α-cristobalite SiO2(101) at a surface chlorine coverage of 4.9 nm⁻², C atom (in CH3; bonded to 3 H, and to Si of the surface) of reacted AlMe2Cl (split into CH3AlCl2 (with Cl from the slab, on Cl) and CH3 (on Si)), areal coverage of 0.61 per square nanometer by HSE06 ΔSCF on r2SCAN+rVV10 geometries (remark: its lab check passed, but had no case like this; other products may be lower) -> C 1s BE (vs. E_vac of the adsorbate-free surface, one-point calibration to experiment) 289.73 eV
Re_n cluster (n = 5) adsorbed on a 1T-phase HfS2 monolayer, most stable horizontal arrangement by r2SCAN+rVV10 (remark: the flat form isn't level) -> shortest Re-Re bond length in the cluster 2.28 Å, shortest interatomic distance to S in the surface 2.18 Å, Bader net charge on the supported cluster (positive = electron-deficient) 1.08 e, Hirshfeld net spin population N↑ − N↓ of the cluster 2.1 μB, cluster adhesion energy referenced to the unrelaxed gas-phase cluster in its supported shape (positive means bound) 10.33 eV
CH3OH* dissociating to CH3* + OH* on Ru(10-15) carrying 1.8 preadsorbed (EtCp) per square nanometre, simulation cell of 1.69 nm² in the surface plane by r2SCAN+rVV10//rev-vdW-DF2 (remark: the same calculation in rev-vdW-DF2 missed its lab check on clean surfaces' barriers; the clean surface was searched harder than the layer; only an estimate, as no saddle converged; the clean surface's cell may differ in width) -> ΔE_TS relative to the clean surface (gas-phase reference for both) -0.43 eV
SrZrO3 perovskite with 2 N on O sites and 1 oxygen vacancy per 8 f.u., minimum-energy configuration among those sampled, fully optimized, P1 symmetry, a ≤ b ≤ c in pseudocubic notation by DFT (LDA) (remark: not checked against measurements) -> a 4.051 Å, b lattice parameter 4.063 Å, lattice parameter c 4.081 Å, V/Z 67.17 Å^3, average inter-octahedral bond angle at the shared anions 155.2 deg, maximum deviation from 90° of the angles between lattice vectors 0.4 deg
TiSi (Pnma), W migration by the vacancy mechanism, on Ti's site, paired with a vacancy of Ti, axes b < c < a by optB86b-vdW on r2SCAN geometries (remark: not checked against measurements) -> solute–vacancy binding energy (positive = attractive) 0.27 eV
wet-etch step in which aqueous NH2O⁻ breaks the Si(OH)2-Si bond on a Si(100)-like edge of the H-capped Si10 cage, associative attack at 1 molar etchant, with 3 more water molecules included explicitly by ωB97M-V/SMD//B3LYP-D4 (remark: this method missed its lab check) -> electronic energy of the exit-channel complex relative to the separated-reactant asymptote -167.0 kJ/mol
RhSi (Pnma), Cr migration by the interstitial mechanism, axes b < a < c by PBEsol on r2SCAN geometries (remark: not checked against measurements) -> energy barrier for migration parallel to [010] 1.04 eV, in-plane migration barrier, (100) plane 1.32 eV, E_m (3D) 1.68 eV, transition-state solution energy of Cr, highest saddle, vs. elemental bulk Cr 4.51 eV
pristine platinum (111) substrate, surface Pt atom (bonded to 9 Pt, and to O of the adsorbate; level with the adsorbate-free surface's top heavy atom) beside intact adsorbed MeOH, areal coverage of 0.94 per square nanometer by PBEsol ΔSCF on r2SCAN+rVV10 geometries -> Pt 4f7/2 BE (vs. E_F, one-point calibration to experiment) 70.96 eV, Pt 4f7/2 binding energy shift relative to the substrate peak -0.10 eV
ZnF2(110) surface with one added formula unit of ZnF2, reaction Zn* + 2 F* + H(Me2amd)(g) → ZnF(Me2amd)(g) + HF(g) (Me2amd = N,N'-dimethylacetamidinate) at the added Zn atom (originally bonded to 5 F), lateral cell area of 1.65 nm² by ωB97M-V//r2SCAN+rVV10 (remark: r2SCAN+rVV10 missed its lab check on which materials etch) -> overall reaction energy per atom removed 2.27 eV
polar orthorhombic HfO2 (No. 29), nitrogen substitutional on oxygen (N(O)), O site, CN = 3 (Hf), d_avg = 2.10 Å, M = 1 μB (q = +4), 0 μB (q = +3) by DFT-r2SCAN (remark: it has rearranged away from the named sites; one charge is never the lowest (negative U)) -> generalized coordinate change ΔQ, charge states +4/+3 2.81 amu^½ Å, largest single-atom relaxation between charge states +4 and +3 0.19 Å
beta-Ga2O3 (No. 12), osmium substitutional on gallium (Os(Ga)), Ga site, CN = 6 (O), d_avg = 2.00 Å, M = 3 μB (q = +2), 2 μB (q = +1) by DFT-HSE06 -> generalized coordinate change ΔQ, charge states +2/+1 1.50 amu^½ Å, largest single-atom relaxation between charge states +2 and +1 0.10 Å
AlSb (space group F-43m) doped with 5.4×10²⁰ cm⁻³ Ge occupying 3.12% of the Al sublattice, periodically repeated neutral impurity, at the pure host's r2SCAN+rVV10 lattice constants, SOC not included by DFT-r2SCAN (remark: not checked against measurements) -> energy separation of the L valley from the lowest conduction band minimum in the undoped crystal 0.229 eV, energy of the Γ valley above the CBM (undoped) 0.626 eV, change in Γ-valley energy upon doping, measured from the conduction band edge -0.045 eV